DFT results

rSCAN predicts that a (10-10)-oriented ordered KCl0.5Br0.5 surface (space group R-3m, no. 166) (7.6 Å film) has a CBM depth below vacuum of 2.00 eV.